First-principles data

gas-phase ion-pair formation e⁻ + BMe3(PH3) → BMe2(PH3)⁺ + CH3⁻ + e⁻; B2GP-PLYP-D3(BJ)//ωB97X-D3(BJ) (remark: not checked against measurements); thermochemical threshold energy at 0 K: 8.99 eV
O⁻ formation from gaseous OCH3 by electron-induced ion-pair dissociation, leaving CH3⁺, parent molecule: methoxy radical; CCSD(T)//ωB97X-D3(BJ) (remark: not checked against measurements); thermochemical threshold energy at 0 K: 12.18 eV
gas-phase dissociative ionization e⁻ + HiPr-fmd → (CH3)2CHNHCHNC(CH3)2 + H⁺ + 2 e⁻, parent molecule: N,N'-diisopropylformamidine; PBE0-D3(BJ)//ωB97X-D3(BJ); thermochemical threshold energy at 0 K: 17.01 eV
the gas-phase dissociative ionization e⁻ + ZnEt(CF3) → Zn(CF3) + C2H5⁺ + 2 e⁻; r²SCAN-D4//ωB97X-D3(BJ) (remark: not checked against measurements); thermochemical threshold energy at 0 K: 10.93 eV
electron-impact fragmentation of IrO2(OH) gas into the positive ion IrO2⁺ and the negative ion OH⁻; B2GP-PLYP-D3(BJ)//ωB97X-D3(BJ) (remark: not checked against measurements); thermochemical threshold energy at 0 K: 12.11 eV
gas-phase DEA reaction CBrI2 + e⁻ → CBrI⁻ + I; B2GP-PLYP-D3(BJ)//ωB97X-D3(BJ) (remark: not checked against measurements); thermochemical threshold energy at 0 K: -0.18 eV
electron-attachment-induced cleavage of vapor-phase SnBrI into neutral SnBr and the atomic iodine anion; B2GP-PLYP-D3(BJ)//ωB97X-D3(BJ) (remark: not checked against measurements); thermochemical threshold energy at 0 K: -0.17 eV
gas-phase dissociative ionization e⁻ + Bi(OMe) → Bi + OCH3⁺ (rearranged) + 2 e⁻; B2GP-PLYP-D3(BJ)//ωB97X-D3(BJ) (remark: not checked against measurements); thermochemical threshold energy at 0 K: 9.41 eV
dissociative electron ionisation of an isolated TaO2H molecule into Ta(O)H⁺, atomic oxygen and 2 outgoing electrons; ωB97M-V//ωB97X-D3(BJ) (remark: not checked against measurements; a ground state's spin is unsure); thermochemical threshold energy at 0 K: 14.88 eV
gas-phase DEA reaction ZnHF + e⁻ → ZnF⁻ + H; ωB97M-V//ωB97X-D3(BJ) (remark: not checked against measurements); thermochemical threshold energy at 0 K: 1.52 eV
reaction RhH(CO)2(g) + e⁻ → RhH(CO)⁻(g) + CO(g); CCSD(T)//ωB97X-D3(BJ) (remark: not checked against measurements); thermochemical threshold energy at 0 K: 0.29 eV
the gas-phase ion-pair formation e⁻ + Mo(PF3)3 → Mo(PF3)2⁺ + PF3⁻ + e⁻; B2GP-PLYP-D3(BJ)//ωB97X-D3(BJ) (remark: not checked against measurements; a ground state's spin is unsure); thermochemical threshold energy at 0 K: 10.22 eV